r2SCAN+rVV10 gives PdPtTe4 [P2/m] an energy of formation of -0.39 eV per atom.
DFT (r2SCAN) gives yttrium oxide bromide [P4/nmm, No. 129] an energy of formation of -3.23 eV per atom.
rev-vdW-DF2 predicts that MgHfH4 [P4/mmm, No. 123] has an energy of formation of -0.34 eV per atom.
r2SCAN+D4 gives CuMo3Te3I [P-1, No. 2] an energy of formation of -0.23 eV per atom.
r2SCAN+rVV10 predicts that PbLaCuSe2S [Cmcm] has an energy of formation of -1.24 eV per atom.
optB86b-vdW predicts that silicon(II) bromide [Pnma, No. 62] has an energy of formation of -0.61 eV per atom.
DFT (r2SCAN) predicts that CoNiSb2 [P-3m1, No. 164] has an energy of formation of -0.13 eV per atom.
DFT (PBEsol) predicts that calcium diantimonide [Cmcm, No. 63] has an energy of formation of -0.67 eV per atom.
r2SCAN+rVV10 predicts that Sc2HfSe4 [P21/m] has an energy of formation of -1.77 eV per atom.
rev-vdW-DF2 gives Sb2TeSe2 [Cm, No. 8] an energy of formation of -0.13 eV per atom.
r2SCAN+rVV10 predicts that ZnAu2BrCl3 [Ima2, No. 46] has an energy of formation of -0.66 eV per atom.
DFT (r2SCAN) predicts that NaTiON [Pmmn, No. 59] has an energy of formation of -2.08 eV per atom.
r2SCAN+rVV10 gives CaGa3 [Cmcm] an energy of formation of -0.50 eV per atom.
optB86b-vdW predicts that TeIBr [Pnma, No. 62] has an energy of formation of -0.16 eV per atom.
DFT (r2SCAN) gives CsYMo2O8 [P-3m1, No. 164] an energy of formation of -2.62 eV per atom.
DFT (r2SCAN) gives NbSbO4 [Pna21, No. 33] an energy of formation of -2.30 eV per atom.
DFT (r2SCAN) gives copper(I) orthovanadate [I-42m, No. 121] an energy of formation of -1.34 eV per atom.
DFT (r2SCAN) gives TcAl [P4/mmm, No. 123] an energy of formation of -0.29 eV per atom.
DFT (r2SCAN) predicts that LaThBe4C4 [P4/mmm, No. 123] has an energy of formation of -0.20 eV per atom.
r2SCANh predicts that In4As2Se3 [Imm2, No. 44] has an energy of formation of -0.58 eV per atom.
r2SCAN+D4 gives Si2SbH [Pnma, No. 62] an energy of formation of 0.08 eV per atom.
r2SCAN+rVV10 gives HfAs2 [Pnma] an energy of formation of -0.88 eV per atom.
HSE06+D3 predicts that bromine chloride [Cmcm, No. 63] has an energy of formation of -0.08 eV per atom.
DFT (r2SCAN) predicts that ScZrS2 [R-3m] has an energy of formation of -1.85 eV per atom.
r2SCAN+rVV10 gives CaTe2 [P4/nmm, No. 129] an energy of formation of -1.11 eV per atom.
r2SCAN+rVV10 gives TcAlSi [P4/nmm, No. 129] an energy of formation of -0.68 eV per atom.
r2SCAN+rVV10 predicts that LaAs2O4I [Amm2, No. 38] has an energy of formation of -1.96 eV per atom.
DFT (r2SCAN) predicts that AlGe3Si6 [Imm2, No. 44] has an energy of formation of 0.04 eV per atom.
DFT (r2SCAN) gives Pd3Bi2Te2 [P-3m1] an energy of formation of -0.32 eV per atom.
DFT (r2SCAN) gives ordered LiCd0.5Zn0.5F3 [R3, No. 146] an energy of formation of -2.76 eV per atom.
Experimentally, RbSH (R-3m) has a formation enthalpy of -268.2 kJ/mol (298 K). r2SCAN+rVV10 predicts that rubidium hydrogen sulfide [P4/nmm, No. 129] has an energy of formation of -0.90 eV per atom.
DFT (r2SCAN) gives ordered In0.5Ga0.5S [P-1, No. 2] an energy of formation of -0.69 eV per atom.